DFT results

F-Si(100) surface (2×1, 1 F on each dimer atom), etch step (*Si)2CF2 + HF(g) → (*Si)CHF2 + *SiF (HF breaking the C-Si back bond; once the site has reacted with 1 F2; C in place of the reacting Si atom), cell area 1.18 nm² / transition-state theory on r2SCAN+rVV10 (remark: this method missed its lab check on barriers) / log10 of the reaction rate per free site in s⁻¹ from the gas phase at 1 Torr and 25 °C: -25.3 / log10 of the reaction rate per free site in s⁻¹ from the gas phase at 1 Torr and 250 °C: -13.1 / log10 of the reaction rate per free site in s⁻¹ from the gas phase at 1 Torr and 600 °C: -6.6 / log10 of the rate constant in s⁻¹ for passage from the adsorbed state through the TS at 25 °C: -21.1 / log10 of the rate constant in s⁻¹ for passage from the adsorbed state through the TS at 250 °C: -6.7 / log10 of the rate constant in s⁻¹ for passage from the adsorbed state through the TS at 600 °C: 0.9